Computed values

Cl6HoNa3 [P2_1/c] by HLE17 → magnetic moment per atom 0.40 μB/atom
Au4FeMnPd3 [Cm] by HSE06 hybrid DFT → magnetic moment per atom 0.94 μB/atom
Fe2Mn5Ni3 [Cmmm], (110) face, 6.9 Å slab by r2SCAN meta-GGA (remark: doubtful: this method may have relaxed the cell to another structure than the given one) → magnetic moment per atom 2.70 μB/atom
BCo2Fe, film, in (010) orientation,, approximately 10 Å thick, with Ni on the outermost Co sites by HSEsol → magnetic moment per atom 1.39 μB/atom
Gd2AgZn [P4/mmm], (110) surface, 5.1 Å film by r2SCAN meta-GGA → magnetic moment per atom 4.06 μB/atom
Co3Ga [I4/mmm], (100) face, 3.6 Å slab by HSE06 hybrid DFT → magnetic moment per atom 1.37 μB/atom
Mn2FeAs [F-43m], (110) surface, 8.0 Å film by r2SCAN meta-GGA → magnetic moment per atom 2.01 μB/atom
Ni7Cu3 [C2/m], (100) surface, 12.3 Å film by HSE06 hybrid DFT → magnetic moment per atom 0.58 μB/atom
HoH2O2Cl [P21/m] by HSE06 hybrid DFT → magnetic moment per atom 0.67 μB/atom
BaMnO6SrZr [F-43m] by HSE06 hybrid DFT (remark: not the ground state) → magnetic moment per atom 0.30 μB/atom
Co8Ga [I4/mmm], (001) surface, 3.5 Å film by HSE06 hybrid DFT (remark: doubtful: the cells may be in different spin or electronic states, so their differences needn't come from the stated change) → magnetic moment per atom 1.67 μB/atom
DyFe4Si2 [P4_2/mnm], (100) face, 7.0 Å slab by GGA-PBEsol → magnetic moment per atom 1.35 μB/atom
RhNi3 [Pmmn], (100) surface, 8.2 Å film by GAM → magnetic moment per atom 0.86 μB/atom
CrNTa [P31m], (10-10) face, 13.1 Å slab by GGA-PBEsol → magnetic moment per atom 0.08 μB/atom
NiScTi [P-62m], (10-10) face, 3.6 Å slab by MS-B86bl → magnetic moment per atom 0.40 μB/atom
Fe4Zn3 [I4/mmm], (101) surface, 8.6 Å film by BEEF-vdW → magnetic moment per atom 1.33 μB/atom